Calculated properties

crystal, space group, method, elastic tensor component C11 [GPa], elastic tensor component C12 [GPa], elastic tensor component C13 [GPa], elastic tensor component C22 [GPa], elastic tensor component C23 [GPa], elastic tensor component C33 [GPa]
CsCO2N5, C2/c, DFT-r2SCAN, 21.8, 14.5, 11.3, 23.2, 7.9, 24.8